DFT results

Within PBEsol, substitutional Si on the Te site in TeZn (defect charge of -2) (remark: its small supercell probably lowers the symmetry) is found to have a distance between Si and its 4 nearest Zn neighbours of 2.32 Å and a k_stretch(Si–Zn) for the 4 nearest Zn atoms of 7.3 eV/Å².